{"formula": "Si: silicon with 1 C, 1 O and 2 Si added, structure 06d617", "xc": "r²SCAN", "energy relative to the initial configuration [eV]": -0.41}
{"formula": "HfO2: the (−111) surface of monoclinic HfO2 with 1 C, 1 O and 2 H added, structure 10c2cc", "xc": "r²SCAN", "energy relative to the initial configuration [eV]": -3.88}
{"formula": "SiO2: α-quartz with 1 O and 3 H added, and 1 Si removed, structure ae33c9", "xc": "PBEsol", "energy relative to the initial configuration [eV]": -11.56}
{"formula": "SiC: 4H-SiC with 2 N added and 3 C removed, in charge state +2, structure 46e29c", "xc": "r²SCAN", "energy relative to the initial configuration [eV]": -0.34}